Computed values

aniline adsorbed on hydroxylated MgO(111), with 13.1 bridging OH per nm² (molecular adsorbate, areal density 1.09 nm⁻²) was studied in ωB97M-V//r²SCAN+rVV10 (remark: not checked against measurements), where its adsorption energy, negative when adsorption is favourable equals -0.61 eV.

The Sc_Hf–C_O complex in monoclinic hafnia (charge 0, spin 1/2, on the O site with 3 Hf at a mean 2.08 Å, about C1 symmetry, nucleus: O with 4 Hf at 2.11 to 2.27 Å, 2.55 Å from the atom with the most spin) was studied in HSE06, where its ¹⁷O hyperfine coupling (Axx + Ayy + Azz)/3 equals -13.5 MHz, its anisotropic ¹⁷O hyperfine coupling constant b (A∥ = a + 2b) equals -4.19 MHz, its net spin within the atom's Voronoi cell equals 0.031 electrons, its l = 0 projected spin population in the atom's PAW sphere equals 0.002 electrons and its p-orbital spin population in the atom's PAW sphere equals 0.018 electrons.